DFT results

Crystal; System; Theory; Shortest intermolecular F-O contact [Å]; Shortest intermolecular Os-O contact [Å]
solid Os3(C5HF6N2)(CO)10H (C5HF6N2 has SMILES FC(F)(F)c1cc(C(F)(F)F)[n-]n1); molecular crystal, space group P21/c, 4 formula units per primitive cell; rev-vdW-DF2; 2.85; 3.82